Calculated properties

- α-cristobalite SiO2(101) with 4.9 ≡Si-OH per nm² (one OH per surface Si bearing it), etch step (*O)3Si(OH) + HF(g) + HF(g) → (*O)3SiF + HF(g) + H2O(g) (HF replacing OH, with a second HF as the proton's relay), 1.63 nm² cell: rev-vdW-DF2//r²SCAN+rVV10 (remark: r2SCAN+rVV10 missed its lab check on barriers) activation barrier relative to the adsorbed state 0.92 eV
- HfZrO4 (HZO) (space group Pc), Au(Hf), net spin 0 μB at charge -3 and 1 μB at charge -4: HISS (remark: it has rearranged away from the named sites; one charge is never the lowest (negative U); the carrier changes its orbital on the way; from an extrapolated curve; such barriers missed their lab check, and real ones can be far lower) classical e⁻ capture barrier (CCD curve crossing, q_initial = -3) 0.27 eV, Marcus activation energy for electron capture by the defect in charge state -3 0.22 eV
- wurtzite gallium nitride (space group P6_3mc), Mn(Ga)–Li(Ga) complex, charge -2, spin 2, about Cs symmetry: r²SCAN on HSE06 geometries sum of Ga atomic spin populations 0.13 electrons, sum of Li atomic spin populations 0.00 electrons, sum of Mn atomic spin populations 3.75 electrons, sum of N atomic spin populations 0.12 electrons
- anatase (titanium dioxide), Y(Ti)–F(O) complex, charge +1, spin 1/2, about C2v symmetry, nucleus: O with 3 Ti at 1.92 to 1.99 Å, 2.69 Å from the atom with the most spin, mean of 4 alike: r²SCAN on HSE06 geometries (remark: a lower, rearranged state exists; in a test radical the isotropic part was over 25% off the all-electron value) isotropic hyperfine parameter a for ¹⁷O -11.8 MHz, uniaxial hyperfine constant b of the oxygen-17 nucleus (A∥ = a + 2b) -7.87 MHz